Calculated properties

PBEsol predicts that FeCoPd4Ni10 in C2/m has a CoPd2Ni5–FePd2Ni5 mixing energy (Immm endmembers as reference) of -2.303 meV/atom, a ν_VRH of 0.367, an isotropic aggregate VP of 5.433 km/s, a polycrystalline shear wave velocity of 2.492 km/s and a Debye temperature from elastic wave velocities of 367.8 K.